Calculated properties

| compound | symmetry | case | theory | remark | result |
|---|---|---|---|---|---|
| RhCo$_2$ | P$\bar{3}$m1, No. 164 | - | DFT-PBEsol | - | free-carrier plasma energy in the c direction 5.945 eV; orientationally averaged ρλ figure of merit 5.130 10⁻¹⁶ Ω m²; ρ$_{0λ}$ within the basal plane 4.758 10⁻¹⁶ Ω m²; ρλ along the c-axis 6.081 10⁻¹⁶ Ω m² |
| In2GaTe2Se | Immm | - | DFT (r2SCAN) | - | lattice constant a 4.213 angstrom; lattice constant b 6.109 angstrom; c-axis lattice parameter 12.63 angstrom; mass density 6.473 g/cm^3; mean nearest-neighbour distance 2.923 angstrom; minimum distance from Ga to its nearest neighbors 2.950 angstrom |
| CrPAs | C2/m, No. 12 | - | DFT (r2SCAN) | - | calculated band gap E$_g$ 0.00 eV |
| In3ScO6 | R32 | - | DFT-PBEsol | - | mass density 6.504 g/cm^3; mean nearest-neighbour distance 2.098 angstrom; lattice constant a 5.447 angstrom; c-axis lattice parameter 28.94 angstrom |
| RhCu$_2$Al$_6$ | C2/m, No. 12 | P = 15 GPa | DFT-PBE | - | mean atomic volume 14.8 Å³ per atom |
| Sc$_2$YAlN$_4$ | C2/m, No. 12 | - | revPBE | - | calculated direct band gap 1.338 eV |
| In$_3$CuS$_3$Te$_2$ | P$\bar{6}$2m, No. 189 | - | DFT-PBEsol | without LO-TO splitting | highest Γ-point phonon frequency 371 cm^-1 |
| Cd2SnGeO6 | R3 | - | MACE-MPA-0 (machine-learned potential) | without LO-TO splitting | highest Γ-point phonon frequency 675 cm^-1 |